With rev-vdW-DF2, we obtain for a neutral Pt vacancy in AuPt2Mg3 (P4/mmm) (54-atom cell) a D(E) averaged from about 0.4 eV below to about 0.4 eV above EF of 0.267 states/eV per atom. With DFT-PBEsol, we obtain for an Al4Si(100) slab (I4/m) (12.5 Å film) a surface energy per unit area of 1.1 J m⁻². Calculations on In2AlPAs2 (P-3m1) with LAK yield a D(E) averaged from about 0.4 eV below to about 0.4 eV above EF of 0.393 states/eV per atom. With DFT (r2SCAN), we obtain for the (110) surface of Mg4ZnIn5 (P4/mmm) (4.5 Å film) (remark: doubtful) a WF of 3.9 eV. With r2SCAN-L, we obtain for a neutral interstitial H atom in ZnRh2LaSi (P4/nmm) (30-atom cell, from the pure elements) (remark: doubtful: it includes the strain energy of another functional's geometry) a ΔEf of 0.1 eV. With MACE-MPA-0 (machine-learned potential), we obtain for a Ta4N5(100) slab (I4/m) (10.2 Å film) a surface energy per unit area of 1.9 J m⁻². Calculations on Ge on the Sn site in SnSb11 (P3m1) (1 in 4) with DFT-PBEsol yield a D(E) averaged from about 0.4 eV below to about 0.4 eV above EF of 0.300 states/eV per atom. Calculations on Bi2Sb4O8BrCl (I4/mmm) with DFT-PBEsol yield an enthalpy of formation of -1.3 eV/atom. With MACE-MPA-0 (machine-learned potential), we obtain for a neutral O vacancy in Cu7YO12 (Im-3) (40-atom cell, from the pure elements) a ΔEf of 0.9 eV. Calculations on a layered MoLiO2(10-10) slab (R-3m) (4.8 Å film) with DFT (r2SCAN) yield a D(E) averaged from about 0.2 eV below to about 0.2 eV above EF of 0.235 states/eV per atom. Calculations on Ta on the Ti site in cubic Al3Ti (1 in 8) with optPBE-vdW yield a D(E) averaged from about 0.4 eV below to about 0.4 eV above EF of 0.569 states/eV per atom. With DFT (r2SCAN), we obtain for a neutral interstitial C atom in Y3O (P6322) (24-atom cell) a D(E) averaged from about 0.4 eV below to about 0.4 eV above EF of 1.016 states/eV per atom. Calculations on the (001) surface of ThCrS3 (Pnma) (5.8 Å film) with DFT-PBEsol (remark: not the ground state) yield a D(E) averaged from about 0.2 eV below to about 0.2 eV above EF of 0.395 states/eV per atom, a spin polarization near the Fermi level of 54.43 % and a maximum spin magnetic moment on a single atom of 3.049 μB. Calculations on MoTiHf4Si4 (P4/m) with SCAN (remark: doubtful: it includes the strain energy of another functional's geometry) yield a formation energy referenced to the P4/m phases of Hf5MoSi4 and Ti5MoSi4 of -16.67 meV atom⁻¹. With BEEF-vdW, we obtain for N substituting for O (site 3 of 3) in BeV2O6 (C2) (8.33% N) a total spin moment per cell of 1 μB and a maximum spin magnetic moment on a single atom of 0.536 μB. With DFT-PBEsol, we obtain for a neutral Ru vacancy in RuNi6Cu (P4/mmm) (32-atom cell, from the pure elements) a ΔEf of 1.3 eV.